First-principles data

Formula & Space group & System & Functional & Remark & Result \\
\hline
adatom of H on free-standing monolayer MoS2 (2H) under 2% biaxial tension & - & - & r2SCAN+rVV10 & such values missed their lab check & E(1+/0) - E$_{VBM}$ 0.84 eV; E$_{CBM}$ - E(1+/0) 0.46 eV; ε(+1/0) − E$_{vac}$ -5.18 eV \\
β-silicon nitride & - & P substitutional on N ($\mathrm{P_{N}}$), nitrogen site having 3 silicon neighbours, mean distance 1.74 Å, excess of spin-up over spin-down worth 1 μB at charge -1 and 0 μB at charge -2, charge -2 relaxed to a metastable form & DFT-r2SCAN & one charge is never the lowest (negative U); this method missed its lab check & E(1-/2-) - E$_{VBM}$ 4.55 eV; E$_{CBM}$ - E(1-/2-) 0.44 eV \\
tetragonal hafnium oxide & - & Sn substitutional on Hf ($\mathrm{Sn_{Hf}}$) & r2SCAN with HSE06 band edges & the host's gap may be too narrow; the carriers probably lie mostly on the host's atoms & E(0/2-) - E$_{VBM}$ 4.31 eV; E$_{CBM}$ - E(0/2-) 2.06 eV \\
4H-silicon carbide & - & O substitutional on C ($\mathrm{O_{C}}$), ground-state structure at each charge state q & DFT-r2SCAN & not checked against measurements & E(2+/1+) - E$_{VBM}$ 1.62 eV; pressure coefficient of ε(+2/+1) − E$_{V}$ 16 meV/GPa; linear pressure coefficient of E$_{CBM}$ − ε(+2/+1) -14 meV/GPa \\
InGaZnO4 & P2/m & Al on Ga's site next to a vacancy of O, with its cations ordered, on the O site with 1 Ga + 3 In neighbours at a mean 2.15 Å, net spin 0 μB at charge +2 and 1 μB at charge +1 & DD-r2SCAN & one charge is never the lowest (negative U); the pair isn't bound at some charges & E(2+/1+) - E$_{VBM}$ 3.48 eV; E$_{CBM}$ - E(2+/1+) 0.61 eV \\
barium interstitial in hydrogenated SiCN glass, 39 at.% hydrogen & - & lowest-energy site per supercell, averaged over supercells & DFT-r2SCAN & not checked against measurements; the glass is a bond-switching model & E(2+/0) - E$_{VBM}$ 1.56 eV \\
wurtzite GaN & P63mc & Si on N's site, net spin 0 μB at charge +5 and 1 μB at charge +4 & DFT-r2SCAN & it has rearranged away from the named sites; one charge is never the lowest (negative U); the same atoms are lower as another defect; an unsure charge correction; this method missed its lab check & E(5+/4+) - E$_{VBM}$ 0.10 eV; E$_{CBM}$ - E(5+/4+) 2.26 eV \\
C_Se in freestanding 1L WSe$_{2}$ (2H phase, biaxial strain ε = +4%) & - & - & r2SCAN+rVV10+SOC & such values missed their lab check & E(0/1-) - E$_{VBM}$ 0.99 eV; E$_{CBM}$ - E(0/1-) -0.03 eV; ε(0/-1) − E$_{vac}$ -4.27 eV \\